First-principles data

DFT-PBEsol run on TlCuBrI [No. 156] finished: frequency of the lowest Γ-point optical mode (negative values denote imaginary frequencies) = 19.37 cm^-1
PET-OMat-S (machine-learned potential) run on SrMnInP [P4/nmm] finished: frequency of the lowest Γ-point optical mode (negative values denote imaginary frequencies) = -27.68 cm^-1
PET-OMat-S (machine-learned potential) run on Na2SnMoN4 [No. 82] finished: frequency of the lowest Γ-point optical mode (negative values denote imaginary frequencies) = 136.6 cm^-1
DFT-PBEsol run on Fr2KInCl6 [Fm-3m] finished: frequency of the lowest Γ-point optical mode (negative values denote imaginary frequencies) = -25.69 cm^-1, one-third of the trace of the high-frequency dielectric tensor = 2.869, optical absorption threshold at 10 per micron = 4.567 eV, optical reflectance for 589 nm light = 8.624 %, refractive index at a wavelength of 589 nm = 1.831, Im(ñ) at 589 nm = 0.000
DFT-PBEsol run on Y6Ga2O [No. 225] finished: frequency of the lowest Γ-point optical mode (negative values denote imaginary frequencies) = 21.01 cm^-1
HSE06+D3(BJ) run on C6H3F3 [C2/c], at 1.5 GPa finished: frequency of the lowest Γ-point optical mode (negative values denote imaginary frequencies) = 39.76 cm^-1
DFT-PBEsol run on LiZn2ScO4 [No. 121] finished: frequency of the lowest Γ-point optical mode (negative values denote imaginary frequencies) = 146.6 cm^-1, one-third of the trace of the high-frequency dielectric tensor = 3.978, n_∞ (orientational average) = 1.994, birefringence Δn (n_e − n_o) = 0.033
MACE-MPA-0 (machine-learned potential) run on TlAlO2 [Ima2] finished: frequency of the lowest Γ-point optical mode (negative values denote imaginary frequencies) = 29.51 cm^-1
DFT-PBEsol run on Be3ZnS2Te2 [No. 156] finished: frequency of the lowest Γ-point optical mode (negative values denote imaginary frequencies) = 44.03 cm^-1
rVV10 run on C14H24N2NiO15P4 [No. 15], at 4 GPa finished: frequency of the lowest Γ-point optical mode (negative values denote imaginary frequencies) = 51.30 cm^-1
DFT-PBEsol run on InGaMgSe4 [No. 160] finished: frequency of the lowest Γ-point optical mode (negative values denote imaginary frequencies) = 30.99 cm^-1
r²SCAN+D3(BJ) run on C14H10 [P21], at 1.5 GPa finished: frequency of the lowest Γ-point optical mode (negative values denote imaginary frequencies) = 36.63 cm^-1
EAM (force field) run on PdCo4Ag [No. 216] finished: frequency of the lowest Γ-point optical mode (negative values denote imaginary frequencies) = 50.80 cm^-1
DFT-r2SCAN run on CaPdGa [No. 14] finished: frequency of the lowest Γ-point optical mode (negative values denote imaginary frequencies) = 37.83 cm^-1
DFT-PBEsol run on Sc2NiIn8 [No. 123] finished: frequency of the lowest Γ-point optical mode (negative values denote imaginary frequencies) = 51.51 cm^-1
PET-OMAD-S (machine-learned potential) run on GeSi8C [No. 160] finished: frequency of the lowest Γ-point optical mode (negative values denote imaginary frequencies) = 61.66 cm^-1